Calculated properties

monoclinic hafnium oxide (P2$_{1}$/c), substitutional La impurity at the Hf site complexed with a substitutional Zr impurity at the Hf site, charge +1, spin 1, about C1 symmetry
functional: PBEsol on HSE06 geometries
net spin magnetization summed over all Hf sites: -0.03 electrons
net spin magnetization summed over all La sites: 0.05 electrons
net spin magnetization summed over all O sites: 2.00 electrons
net spin magnetization summed over all Zr sites: -0.02 electrons